Simulation summary

- Si28B6P4O75 model of BPSG with three B and two P for every 14 Si, one CH4 molecule, in the ring of 4 Si, 1 B, 2 P and 7 O atoms forming one cell's bottleneck, centered 1.94 Å from the closest atom of the undeformed glass, with a closest contact of 2.14 Å between H and O: r²SCAN+rVV10 (remark: not checked against measurements; the glass is a bond-switching model) ETS − E_gas for permeation (TS: highest point of the easiest path through the glass, gas: free-gas reference state) 2.03 eV, migration barrier from the lowest-energy site to the highest saddle point on the most favorable path through the glass 2.32 eV, change in the permeation barrier due to zero-point motion 0.18 eV